MnP-type RuP by r2SCAN meta-GGA => logarithmic derivative of the magnetic moment with respect to volume 1.53, bulk modulus 204 GPa
Eu2Co12P7 [P-6, hexagonal] by r2SCAN meta-GGA => logarithmic derivative of the magnetic moment with respect to volume 0.46, bulk modulus 182 GPa
Ta3MoSe2S6 [Imm2, orthorhombic] by r²SCAN+rVV10 => logarithmic derivative of the magnetic moment with respect to volume 0.17, bulk modulus 36.3 GPa
NbMn4Ir [F-43m, cubic] by r2SCAN meta-GGA => logarithmic derivative of the magnetic moment with respect to volume 1.87, bulk modulus 105 GPa
BaVSe2S [Amm2] by r2SCAN meta-GGA => logarithmic derivative of the magnetic moment with respect to volume 0.26, bulk modulus 45.4 GPa
ScMgNiIr [F-43m, cubic] by r2SCAN meta-GGA => logarithmic derivative of the magnetic moment with respect to volume 5.95, bulk modulus 132 GPa
TiMn2Ga5 [I4/mmm, tetragonal] by r2SCAN meta-GGA => logarithmic derivative of the magnetic moment with respect to volume 1.46, bulk modulus 98.2 GPa
TaVFe2 [P4/mmm, tetragonal] by r2SCAN meta-GGA => logarithmic derivative of the magnetic moment with respect to volume 3.22, bulk modulus 142 GPa